Simulation summary

PET-OMat-S (machine-learned potential) run on Ag3AsCa3P2 (P-62c) finished: incompressibility = 64 GPa
PBE run on filled skutterudite Co4NaSb12 finished: highest spin moment of any atom = 0.000 μ_B
HSE06 run on In2O6Sn3 (I4/mmm), same cell size and shape as Pb3In2O6 finished: calculated smallest direct gap = 0.862 eV
LDA run on skutterudite EuP12Ru4 (remark: doubtful) finished: DOS within ~0.4 eV of EF = 0.359 states/eV per atom, spin polarisation near the Fermi level = 46.51 %
r²SCAN run on O2Ti(B) (C2/m), -3% uniaxial deformation along [010], cell otherwise fixed finished: electron effective mass m* = 1.96 mₑ [experiment: unstrained TiO2 (anatase, I41/amd): electron mass = 1 m_e (approximate)]
SevenNet-0 (machine-learned potential) run on GeO8Sn2Zr (Pmm2) (remark: without LO-TO splitting) finished: top zone-centre optical mode = 712 cm⁻¹
PBEsol run on MgNaO4V (Cmcm) finished: first-shell V bond distance (max.) = 1.751 angstrom
r²SCAN run on O6Pb2SnZr (P4mm) finished: formation energy from the elements = -2.18 eV per atom